{"formula": "TaTiNb22", "sg": "C2/m", "xc": "r2SCAN meta-GGA", "density [g cm⁻³]": 8.750, "average nearest-neighbour interatomic distance [Å]": 2.840, "lattice parameter a [Å]": 9.342, "b-axis length [Å]": 13.20, "cell length c [Å]": 7.370, "lattice angle β of the conventional cell [degrees]": 108.4}
{"formula": "CrCo3Rh5", "sg": "Imm2", "xc": "r2SCAN meta-GGA", "density [g cm⁻³]": 10.57, "average nearest-neighbour interatomic distance [Å]": 2.592, "lattice parameter a [Å]": 3.658, "b-axis length [Å]": 8.035, "cell length c [Å]": 7.944, "Rh–neighbour distance averaged over the 12 closest atoms [Å]": 2.642}
{"formula": "As2 Fe2 Se1 Te1", "sg": "P-1", "xc": "r2SCAN meta-GGA", "density [g cm⁻³]": 7.670, "average nearest-neighbour interatomic distance [Å]": 2.365, "lattice parameter a [Å]": 5.985, "b-axis length [Å]": 6.074, "cell length c [Å]": 6.100, "Te–neighbour distance averaged over the 4 closest atoms [Å]": 2.558}
{"formula": "Ca2CuS3", "sg": "C2/m", "xc": "r2SCAN meta-GGA", "density [g cm⁻³]": 3.162, "average nearest-neighbour interatomic distance [Å]": 2.465, "average distance from S to the nearest atom [Å]": 2.287}
{"formula": "Li4 Nb4 O1 S7", "sg": "Cm", "xc": "r2SCAN meta-GGA", "density [g cm⁻³]": 4.389, "average nearest-neighbour interatomic distance [Å]": 2.395, "lattice parameter a [Å]": 26.14, "b-axis length [Å]": 3.299, "cell length c [Å]": 5.741, "lattice angle β of the conventional cell [degrees]": 102.1}
{"formula": "Ag2 Ge1 S3", "sg": "Cc", "xc": "r2SCAN meta-GGA", "density [g cm⁻³]": 4.801, "average nearest-neighbour interatomic distance [Å]": 2.308, "lattice parameter a [Å]": 6.730, "b-axis length [Å]": 12.36, "cell length c [Å]": 6.636, "lattice angle β of the conventional cell [degrees]": 105.5, "expt.": "Ag2 Ge1 S3 (orthorhombic, Cmc21): density = 4.828 g/cm³ (calculated from lattice parameters, X-ray)"}
{"formula": "Ga3 In1 Se4", "sg": "Pm-3m", "xc": "r2SCAN meta-GGA", "density [g cm⁻³]": 6.084, "average nearest-neighbour interatomic distance [Å]": 2.795, "lattice parameter a [Å]": 5.590, "In–neighbour distance averaged over the 6 closest atoms [Å]": 2.795, "Ga–neighbour distance averaged over the 6 closest atoms [Å]": 2.795}
{"formula": "Co2 Ir1 Ru1 Zn12", "sg": "Fmm2", "xc": "r2SCAN meta-GGA", "density [g cm⁻³]": 9.515, "average nearest-neighbour interatomic distance [Å]": 2.555, "lattice parameter a [Å]": 8.395, "b-axis length [Å]": 10.43, "cell length c [Å]": 9.529, "Ir–neighbour distance averaged over the 12 closest atoms [Å]": 2.657}